Simulation summary

The (110) surface of Pd8AuIn2 [C2/m] (7.7 Å film) was studied in vdW-DF-cx (remark: doubtful: it includes the strain energy of another functional's geometry), where its surface energy per unit area equals 1.92 J/m^2.

The (110) surface of TiNi2Al [Fm-3m] (6.2 Å film) was studied in DFT (r2SCAN), where its WF equals 4.23 eV.

Within DFT (r2SCAN), Co2ZrTi2Ge4 [C2/m, monoclinic] is found to have a volume of 15.1 Å3/atom.

The (11-20) surface of SrCa3Cu4 [P3m1] (6.2 Å film) was studied in DFT-PBEsol (remark: doubtful), where its near-Fermi-level density of states (DOS, window half-width ≈ 0.2 eV) equals 0.659 states/eV per atom.

Within rev-vdW-DF2, the (100) face of Pd3Sn [I4/mmm, tetragonal] (d_slab = 8.1 Å) is found to have a near-Fermi-level density of states (DOS, window half-width ≈ 0.2 eV) of 0.514 states/eV per atom.

Within SevenNet-l3i5 (machine-learned potential), a Si substitutional on Sn (site 5 of 5) in ordered Sn0.3125Ge0.6875 [Pm, monoclinic] (1/10 substitution) is found to have a substitutional energy of 0.09 eV.

Within vdW-DF2, a sheet of Li2PdBr6 [P-31m] (4 layers) is found to have an electron affinity (EA) of 6.50 eV.

Sr4O2TeSe [Amm2] was studied in DFT-PBEsol, where its m_e* equals 0.29 m0.